formula  system  functional  remark  result
a-InGaZnO₄ (cooling rate 3 K/ps)  H that isn't a hydroxyl's at an O vacancy holding one H (charge 0; with one electron trapped on metals)  LAK on r2SCAN geometries  not checked against measurements; a learned potential made the glass; such forms are almost never the stable ones; most sites may ionize in a larger cell  mean ¹H Fermi contact hyperfine coupling across 6 sites 103 MHz; minimum isotropic ¹H HFCC across 6 sites 6 MHz; A_iso(¹H) (maximum of 6 sites) 187 MHz; SD (1σ) of ¹H a_iso over 6 sites 62 MHz
amorphous phase of In-Ga-Zn-O with 2:1:2 cation stoichiometry  H atom (neighbours Zn at 1.61 Å (which has 2 O), In at 1.83 Å (4 O); nearest O at 2.48 and 2.81 Å) at an O vacancy holding one H (charge 0; as H on metal; the missing O was bonded to 2 In and 1 Zn; nearest metals Zn at 1.8 Å, In at 2.1 Å, In at 2.4 Å, Zn at 2.9 Å and Ga at 3.6 Å)  r²SCAN  not checked against measurements; a learned potential made the glass; this form is never the stable one in HSE06  ¹H isotropic hyperfine coupling constant 70 MHz; ¹H A-tensor principal value (smallest by absolute value) 67.6 MHz; ¹H A-tensor principal value (middle by absolute value) 68.8 MHz; ¹H hyperfine coupling tensor principal component (largest in magnitude) 73.7 MHz